{"formula": "silicon", "case": "Na interstitial complexed with a substitutional Ge dopant, charge +1, atom: Na with 1 Ge at 2.51 Å and 9 Si at 2.51 to 2.79 Å, part of the defect", "xc": "r2SCAN ΔSCF", "remark": "such values missed their lab check, which had only other elements; one k-point can split like atoms by about 0.3 eV", "core-level Na 1s binding-energy shift (relative to interstitial Na at charge +1) [eV]": 0.03, "initial-state part of the Na 1s shift (relative to interstitial Na at charge +1) [eV]": 0.00, "final-state (screening) part of the Na 1s shift (relative to interstitial Na at charge +1) [eV]": 0.03}
{"formula": "zinc oxide", "case": "Na dopant on a Zn site complexed with an Al dopant on a Zn site, charge 0, atom: Na with 4 O at 2.16 to 2.23 Å, part of the defect", "xc": "HSE06 ΔSCF on r2SCAN geometries", "remark": "such values missed their lab check, which had only other elements", "core-level Na 1s binding-energy shift (relative to Na on Zn's site at charge -1) [eV]": 0.59}